Simulation summary

LDA gives Ga3In2N5 (R3m, rhombohedral) (remark: doubtful: the gap is so narrow that the bands may be inverted) a conduction-band effective mass of 0.05 mₑ.

BLYP gives Hf2SrCaO6 (P4/mmm, tetragonal) (under 3 GPa pressure) a conduction-band effective mass of 0.49 mₑ.

LDA gives Al4PAs3 (Amm2, orthorhombic) a conduction-band effective mass of 0.36 mₑ.

PBE gives Sn2BiNaO6 (P4mm, tetragonal) (under 1.5 GPa pressure) a conduction-band effective mass of 0.27 mₑ.

PBE predicts that In2Ga2AlN5 (Imm2) (+2% biaxial strain in the (001) plane) has a conduction-band effective mass of 0.12 mₑ.

LDA gives Ca3AsI3 (Pm-3m) a conduction-band effective mass of 0.29 mₑ.

LDA predicts that theta-alumina (strained +3% in shear between [010] and [100]) has a conduction-band effective mass of 0.39 mₑ.

GFN1-xTB (tight binding) predicts that 2H-silicon carbide (P6_3mc, hexagonal) ((10-10) biaxial strain, ε = +0.8%) has a conduction-band effective mass of 0.56 mₑ. As measured, unstrained SiC (α, wurtzite, P63mc) has an electron mass of 0.6 m_e.

rev-vdW-DF2 predicts that Sc2Ge2Te5 (P-3m1, trigonal) ((0001) biaxial strain, ε = +1%) (remark: doubtful) has a conduction-band effective mass of 0.47 mₑ.

r²SCAN+rVV10 predicts that MoSSe (P-6m2, hexagonal) has a conduction-band effective mass of 0.59 mₑ.

PBEsol predicts that Sr2SbNbO6 (I4/m, tetragonal) has a conduction-band effective mass of 0.47 mₑ.

GLLB-SC predicts that a sheet of HfSSe has a conduction-band effective mass of 0.43 mₑ.

PBE predicts that GeSiO4 (Cc, monoclinic) ((001) biaxial strain, ε = +1.6%) has a conduction-band effective mass of 0.57 mₑ.

r²SCAN+D4 predicts that K2IBr (P4/mmm, tetragonal) has a conduction-band effective mass of 0.33 mₑ.

SCAN predicts that YSbO4 (I41/amd) has a conduction-band effective mass of 0.42 mₑ.

PBE gives NbPO5 (P4/nmm) (+6.75% shear strain between [001] and [100]) a conduction-band effective mass of 1.73 mₑ.

PBEsol predicts that Mo2K3O7I (P6_3/mmc, hexagonal) (remark: doubtful) has a conduction-band effective mass of 3.94 mₑ.

GFN1-xTB (tight binding) predicts that B6N5Sb (R32, rhombohedral) (remark: doubtful: it relaxed to a cell whose proportions differ from the given one's by over 8%) has a conduction-band effective mass of 1.14 mₑ.

r2SCAN gives HfSi5N8 (I-4) a conduction-band effective mass of 0.81 mₑ.

PBE predicts that CrNaSe2 (C2/m, monoclinic) (under 2 GPa pressure) (remark: not the ground state) has a conduction-band effective mass of 0.50 mₑ.

PBEsol gives K3TeF (Pm-3m, cubic) ((001) biaxial strain, ε = +2.4%) a conduction-band effective mass of 0.27 mₑ.

PBEsol gives AlGa6Sb7 (Imm2, orthorhombic) ((001) biaxial strain, ε = -0.5%) (remark: doubtful: the gap is so narrow that the bands may be inverted) a conduction-band effective mass of 0.01 mₑ.

PBEsol predicts that Ga6PN5 (P31m) has a conduction-band effective mass of 0.15 mₑ.

LAK predicts that SnHfSi2O8 (Immm, orthorhombic) has a conduction-band effective mass of 0.37 mₑ.